DD-r²SCANH with spin-orbit coupling run on rhombohedral Rb2Sn2O3 in R-3m finished: excess of the least direct gap over the band gap by DD-r2SCANH = 0.00 eV
DD-r²SCANH with spin-orbit coupling run on LaOBr in P4/nmm finished: excess of the least direct gap over the band gap by DD-r2SCANH = 0.00 eV
DD-r²SCANH with spin-orbit coupling run on monoclinic TlBiO2 in C2/c finished: excess of the least direct gap over the band gap by DD-r2SCANH = 1.01 eV
DD-r²SCANH run on α-quartz SiO2 finished: excess of the least direct gap over the band gap by DD-r2SCANH = 0.31 eV